Calculations on stibioclaudetite (SbAsO₃) with r²SCAN+rVV10 yield a max. phonon frequency of 812 cm^-1, a highest zone-centre LO frequency of 812 cm^-1, a first moment of the normalized phonon density of states of 334 cm^-1, a Debye temp. (from avg. phonon frequency) of 641 K, a widest phononic band gap of 59 cm^-1 and a zero-point vibrational energy (ZPVE) of 62.2 meV atom⁻¹.
With r²SCAN+rVV10, we obtain for CaMn8S16 [P-3m1] a max. phonon frequency of 379 cm^-1, a first moment of the normalized phonon density of states of 228 cm^-1, a Debye temp. (from avg. phonon frequency) of 438 K, a widest phononic band gap of 0 cm^-1, a zero-point vibrational energy (ZPVE) of 42.4 meV atom⁻¹ and a c_v at 298 K of 0.563 J/g·K.
With r²SCAN+rVV10, we obtain for Bi₂GeTe₄ [No. 166] a max. phonon frequency of 155 cm^-1, a highest zone-centre LO frequency of 155 cm^-1, a first moment of the normalized phonon density of states of 84 cm^-1, a Debye temp. (from avg. phonon frequency) of 162 K, a widest phononic band gap of 0 cm^-1 and a zero-point vibrational energy (ZPVE) of 15.7 meV atom⁻¹.
Calculations on MnAlGe [No. 62] with DFT-r2SCAN yield a max. phonon frequency of 343 cm^-1, a first moment of the normalized phonon density of states of 193 cm^-1, a Debye temp. (from avg. phonon frequency) of 371 K, a widest phononic band gap of 0 cm^-1, a zero-point vibrational energy (ZPVE) of 35.9 meV atom⁻¹ and a c_v at 298 K of 0.447 J/g·K.
Calculations on TaFeRuGa [F-43m] with DFT-r2SCAN (remark: may be too low, without LO-TO splitting) yield a max. phonon frequency of 301 cm^-1.
With DFT-r2SCAN, we obtain for Ge2TeS [P21/m] a max. phonon frequency of 317 cm^-1, a highest zone-centre LO frequency of 301 cm^-1, a first moment of the normalized phonon density of states of 127 cm^-1, a Debye temp. (from avg. phonon frequency) of 244 K, a widest phononic band gap of 35 cm^-1 and a zero-point vibrational energy (ZPVE) of 23.6 meV atom⁻¹.
Calculations on BiAu₃O₆ [No. 12] with DFT-r2SCAN yield a max. phonon frequency of 707 cm^-1, a highest zone-centre LO frequency of 702 cm^-1, a first moment of the normalized phonon density of states of 318 cm^-1, a Debye temp. (from avg. phonon frequency) of 609 K, a widest phononic band gap of 51 cm^-1 and a zero-point vibrational energy (ZPVE) of 59.1 meV atom⁻¹.
Calculations on ordered Ba₀.₇₅Sr₀.₂₅S [No. 65] with r²SCAN+rVV10 yield a max. phonon frequency of 268 cm^-1, a highest zone-centre LO frequency of 268 cm^-1, a first moment of the normalized phonon density of states of 139 cm^-1, a Debye temp. (from avg. phonon frequency) of 267 K, a widest phononic band gap of 0 cm^-1 and a zero-point vibrational energy (ZPVE) of 25.9 meV atom⁻¹.
With r²SCAN+U, we obtain for NiPdF₆ [No. 148] a max. phonon frequency of 645 cm^-1, a highest zone-centre LO frequency of 642 cm^-1, a first moment of the normalized phonon density of states of 315 cm^-1, a Debye temp. (from avg. phonon frequency) of 605 K, a widest phononic band gap of 149 cm^-1 and a zero-point vibrational energy (ZPVE) of 58.7 meV atom⁻¹.
Calculations on K₂Li₁₄Zr₃O₁₄ [No. 71] with DFT-r2SCAN yield a max. phonon frequency of 780 cm^-1, a highest zone-centre LO frequency of 760 cm^-1, a first moment of the normalized phonon density of states of 391 cm^-1, a Debye temp. (from avg. phonon frequency) of 749 K, a widest phononic band gap of 0 cm^-1 and a zero-point vibrational energy (ZPVE) of 72.6 meV atom⁻¹.
Calculations on Sn₃(PO₄)F₃ [No. 146] with DFT-r2SCAN yield a max. phonon frequency of 1087 cm^-1 and a highest zone-centre LO frequency of 1087 cm^-1.
With DFT-r2SCAN, we obtain for La₃LuBeS₇ [No. 173] a max. phonon frequency of 496 cm^-1, a highest zone-centre LO frequency of 493 cm^-1, a first moment of the normalized phonon density of states of 202 cm^-1, a Debye temp. (from avg. phonon frequency) of 388 K, a widest phononic band gap of 128 cm^-1 and a zero-point vibrational energy (ZPVE) of 37.6 meV atom⁻¹.
With r²SCAN+U, we obtain for CoWO₃F₂ [No. 63] a max. phonon frequency of 1040 cm^-1, a highest zone-centre LO frequency of 1040 cm^-1, a first moment of the normalized phonon density of states of 346 cm^-1, a Debye temp. (from avg. phonon frequency) of 664 K, a widest phononic band gap of 183 cm^-1 and a zero-point vibrational energy (ZPVE) of 64.3 meV atom⁻¹.
With r²SCAN+rVV10, we obtain for MgAl2Te3Se [P1] a max. phonon frequency of 371 cm^-1, a highest zone-centre LO frequency of 363 cm^-1, a first moment of the normalized phonon density of states of 178 cm^-1, a Debye temp. (from avg. phonon frequency) of 342 K, a widest phononic band gap of 73 cm^-1 and a zero-point vibrational energy (ZPVE) of 33.1 meV atom⁻¹.
With DFT-r2SCAN, we obtain for NiAs-type CoSe a max. phonon frequency of 231 cm^-1, a first moment of the normalized phonon density of states of 151 cm^-1, a Debye temp. (from avg. phonon frequency) of 289 K, a widest phononic band gap of 0 cm^-1, a zero-point vibrational energy (ZPVE) of 28.0 meV atom⁻¹ and a c_v at 298 K of 0.345 J/g·K.
With DFT-r2SCAN, we obtain for NaHoS₂ [No. 166] a max. phonon frequency of 313 cm^-1, a highest zone-centre LO frequency of 313 cm^-1, a first moment of the normalized phonon density of states of 180 cm^-1, a Debye temp. (from avg. phonon frequency) of 346 K, a widest phononic band gap of 0 cm^-1 and a zero-point vibrational energy (ZPVE) of 33.5 meV atom⁻¹.
With DFT-r2SCAN, we obtain for Y₂In [No. 194] a max. phonon frequency of 180 cm^-1, a first moment of the normalized phonon density of states of 108 cm^-1, a Debye temp. (from avg. phonon frequency) of 208 K, a widest phononic band gap of 0 cm^-1, a zero-point vibrational energy (ZPVE) of 20.1 meV atom⁻¹ and a c_v at 298 K of 0.249 J/g·K.
Calculations on Cu2FeGeSe4 [I-42m] with DFT-r2SCAN yield a max. phonon frequency of 273 cm^-1, a highest zone-centre LO frequency of 269 cm^-1, a first moment of the normalized phonon density of states of 154 cm^-1, a Debye temp. (from avg. phonon frequency) of 296 K, a widest phononic band gap of 7 cm^-1 and a zero-point vibrational energy (ZPVE) of 28.7 meV atom⁻¹.
With r²SCAN+rVV10, we obtain for AgHgSI [No. 19] a max. phonon frequency of 362 cm^-1, a highest zone-centre LO frequency of 362 cm^-1, a first moment of the normalized phonon density of states of 118 cm^-1, a Debye temp. (from avg. phonon frequency) of 226 K, a widest phononic band gap of 76 cm^-1 and a zero-point vibrational energy (ZPVE) of 22.0 meV atom⁻¹.
With DFT-r2SCAN, we obtain for double perovskite Ba₂ScSbO₆ a max. phonon frequency of 748 cm^-1, a first moment of the normalized phonon density of states of 312 cm^-1, a Debye temp. (from avg. phonon frequency) of 598 K, a widest phononic band gap of 101 cm^-1, a zero-point vibrational energy (ZPVE) of 58.0 meV atom⁻¹ and a c_v at 298 K of 0.375 J/g·K.
With DFT-r2SCAN, we obtain for Cs₂Al₂O(AsO₄)₂ [No. 2] a max. phonon frequency of 1078 cm^-1, a highest zone-centre LO frequency of 1077 cm^-1, a first moment of the normalized phonon density of states of 393 cm^-1, a Debye temp. (from avg. phonon frequency) of 754 K, a widest phononic band gap of 178 cm^-1 and a zero-point vibrational energy (ZPVE) of 73.1 meV atom⁻¹.
Calculations on Zn3ScAlO6 [R3m] with DFT-r2SCAN yield a max. phonon frequency of 736 cm^-1, a highest zone-centre LO frequency of 736 cm^-1, a first moment of the normalized phonon density of states of 370 cm^-1, a Debye temp. (from avg. phonon frequency) of 710 K, a widest phononic band gap of 0 cm^-1 and a zero-point vibrational energy (ZPVE) of 68.8 meV atom⁻¹.
With r²SCAN+rVV10, we obtain for SrMgBiF [No. 129] a max. phonon frequency of 319 cm^-1, a highest zone-centre LO frequency of 319 cm^-1, a first moment of the normalized phonon density of states of 157 cm^-1, a Debye temp. (from avg. phonon frequency) of 301 K, a widest phononic band gap of 9 cm^-1 and a zero-point vibrational energy (ZPVE) of 29.1 meV atom⁻¹.
Calculations on La₃YSc₄O₁₂ [No. 6] with DFT-r2SCAN yield a max. phonon frequency of 669 cm^-1, a highest zone-centre LO frequency of 669 cm^-1, a first moment of the normalized phonon density of states of 318 cm^-1, a Debye temp. (from avg. phonon frequency) of 609 K, a widest phononic band gap of 52 cm^-1 and a zero-point vibrational energy (ZPVE) of 59.1 meV atom⁻¹.
With r²SCAN+rVV10, we obtain for K₂Sc₂NpS₆ [No. 12] a max. phonon frequency of 348 cm^-1, a highest zone-centre LO frequency of 348 cm^-1, a first moment of the normalized phonon density of states of 194 cm^-1, a Debye temp. (from avg. phonon frequency) of 373 K, a widest phononic band gap of 0 cm^-1 and a zero-point vibrational energy (ZPVE) of 36.1 meV atom⁻¹.
Calculations on InSe₃ [No. 1] with r²SCAN+rVV10 yield a max. phonon frequency of 251 cm^-1, a first moment of the normalized phonon density of states of 131 cm^-1, a Debye temp. (from avg. phonon frequency) of 251 K, a widest phononic band gap of 32 cm^-1, a zero-point vibrational energy (ZPVE) of 24.3 meV atom⁻¹ and a c_v at 298 K of 0.272 J/g·K.
Calculations on TeOF₂ [No. 4] with r²SCAN+rVV10 yield a max. phonon frequency of 822 cm^-1, a highest zone-centre LO frequency of 819 cm^-1, a first moment of the normalized phonon density of states of 297 cm^-1, a Debye temp. (from avg. phonon frequency) of 570 K, a widest phononic band gap of 80 cm^-1 and a zero-point vibrational energy (ZPVE) of 55.2 meV atom⁻¹.
With DFT-r2SCAN, we obtain for Bi₄MgO₉ [No. 13] a max. phonon frequency of 671 cm^-1, a first moment of the normalized phonon density of states of 299 cm^-1, a Debye temp. (from avg. phonon frequency) of 573 K, a widest phononic band gap of 0 cm^-1, a zero-point vibrational energy (ZPVE) of 55.5 meV atom⁻¹ and a c_v at 298 K of 0.283 J/g·K.
Calculations on TmPtSb [No. 216] with DFT-r2SCAN (remark: may be too low, without LO-TO splitting) yield a max. phonon frequency of 176 cm^-1.
With DFT-r2SCAN, we obtain for PON [No. 24] a max. phonon frequency of 1466 cm^-1, a highest zone-centre LO frequency of 1466 cm^-1, a first moment of the normalized phonon density of states of 620 cm^-1, a Debye temp. (from avg. phonon frequency) of 1189 K, a widest phononic band gap of 127 cm^-1 and a zero-point vibrational energy (ZPVE) of 115.3 meV atom⁻¹.
Calculations on Mn2O3F [Amm2] with r²SCAN+U yield a max. phonon frequency of 828 cm^-1, a highest zone-centre LO frequency of 811 cm^-1, a first moment of the normalized phonon density of states of 387 cm^-1, a Debye temp. (from avg. phonon frequency) of 742 K, a widest phononic band gap of 13 cm^-1 and a zero-point vibrational energy (ZPVE) of 72.0 meV atom⁻¹.
Calculations on KAlSiS₄ [No. 82] with r²SCAN+rVV10 yield a max. phonon frequency of 572 cm^-1, a highest zone-centre LO frequency of 572 cm^-1, a first moment of the normalized phonon density of states of 261 cm^-1, a Debye temp. (from avg. phonon frequency) of 500 K, a widest phononic band gap of 20 cm^-1 and a zero-point vibrational energy (ZPVE) of 48.5 meV atom⁻¹.